Simulation summary

scheelite-type CaMoO4 (I41/a), Se substituting for O, 1 in 16 by LDA (remark: doubtful: it includes the strain energy of another functional's geometry) → energy of substitution 5.1 eV
VSi2 (P3212, no. 153), Pb_V defect, 1 in 9 by HSE → energy of substitution 7.6 eV
LaZnAl (P4/nmm, no. 129), Ga_Al defect, 1 in 8 by HSE → energy of substitution -0.2 eV
In7Sn3 (P63mc, no. 186), Cd_In defect (6-fold site), 1 in 28 by HSE → energy of substitution 0.1 eV
K2NiF4-type Ca2SiO4, substitutional vanadium impurity at the calcium site, 1 in 10 by HSE (remark: doubtful: it includes the strain energy of another functional's geometry) → energy of substitution 2.6 eV
CoC4N6 (Pnnm, no. 58), Al_Co defect, 1 in 4 by r²SCAN (remark: doubtful: it includes the strain energy of another functional's geometry) → energy of substitution -2.6 eV
BaPtAs2O8 (C2/m, no. 12), Sb_As defect, 1 in 6 by HSE (remark: doubtful: two programs disagree under PBEsol) → energy of substitution 1.1 eV
HfRhPtAl (I-4m2), Ta substituting for Hf, 1 in 8 by PET-OMAD-S (machine-learned potential) → energy of substitution 1.1 eV
Nb4Mo5 (P-3m1), W substituting for Nb (next to 8 Mo and 6 Nb), 1 in 16 by r2SCAN+SOC (remark: doubtful: it includes the strain energy of another functional's geometry) → energy of substitution 0.2 eV
layered perovskite Sr2RuO4, Na_Sr defect, 1 in 10 by MACE-MPA-0 (machine-learned potential) → energy of substitution 2.7 eV
La2CuAl6Si4 (R-3m, no. 166), Ca_La defect, 1 in 8 by SG4 (remark: doubtful: it includes the strain energy of another functional's geometry) → energy of substitution 0.7 eV
CrTiHfN3 (Cm, no. 8), Fe_Ti defect (site 1 of 2), 1 in 6 by GGA-PBEsol → energy of substitution 3.8 eV
CuInHfSe4 (Imma, no. 74), Mn_Cu defect, 1 in 4 by r²SCAN → energy of substitution -0.7 eV
Cs2SnHgBr6 (Fm-3m), In substituting for Sn, 1 in 4 by HSE (remark: doubtful) → energy of substitution -0.3 eV
V5W2Cr (I4/mmm), Cu substituting for Cr, 1 in 4 by HSE → energy of substitution -0.4 eV
TaAlB (C2/c, no. 15), Cl_B defect, 1 in 10 by r²SCAN → energy of substitution 6.2 eV
YRhPtSi2 (Cmme, no. 67), Zr_Y defect, 1 in 6 by GGA-PBEsol → energy of substitution 1.0 eV
Ba2LaRuO6 (R-3, no. 148), Ta_Ba defect, 1 in 6 by r²SCAN → energy of substitution 1.6 eV
Mg3In2Sn3 (P-1), Bi substituting for Sn (next to 4 In, 6 Mg and 2 Sn), 1 in 12 by GGA-PBEsol → energy of substitution 0.1 eV
D019 WIr3, Co_Ir defect, 1 in 18 by HSE → energy of substitution 1.4 eV
NbN (P-62m, no. 189), Ta_Nb defect (3-fold site), 1 in 18 by r2SCAN+SOC (remark: doubtful: it includes the strain energy of another functional's geometry) → energy of substitution 0.0 eV
La2AlSi (Pmc21, no. 26), Ge_Si defect, 1 in 8 by HSE → energy of substitution -0.3 eV
TiAu2 (I4/mmm, no. 139), Rh_Ti defect, 1 in 9 by GGA-PBEsol → energy of substitution 2.1 eV
Sc2ZnGa (P4/mmm), Li substituting for Ga, 1 in 8 by r²SCAN → energy of substitution 1.3 eV
Ti3Sn (I4/mmm, no. 139), substitutional vanadium impurity at the titanium site (site 1 of 2), 1 in 27 by GGA-PBEsol → energy of substitution 0.7 eV
BaAuZnIn (R3m), Hg substituting for In, 1 in 8 by AM05 (remark: doubtful: it includes the strain energy of another functional's geometry) → energy of substitution 0.0 eV
wurtzite CdTe (P63mc, no. 186), Mn_Cd defect, 1 in 18 by r²SCAN → energy of substitution -0.1 eV
ZrSnS2Te2 (P3m1), In substituting for Sn (next to 6 S), 1 in 8 by PET-OMAD-S (machine-learned potential) (remark: doubtful: it includes the strain energy of another functional's geometry) → energy of substitution -0.1 eV
HfZrTa2Ge2 (I4mm), W substituting for Ta, 1 in 10 by HSE → energy of substitution 0.4 eV
BaAu4Bi (F-43m, no. 216), Ga_Au defect, 1 in 16 by GGA-PBEsol → energy of substitution -0.1 eV
Hf3AlN (Cmcm, no. 63), Cd_Hf defect (14-fold site), 1 in 18 by r2SCAN+rVV10 → energy of substitution 2.7 eV
Cu3Sn (P63/mmc), Be substituting for Sn, 1 in 6 by mBEEF (remark: doubtful: it includes the strain energy of another functional's geometry) → energy of substitution 0.5 eV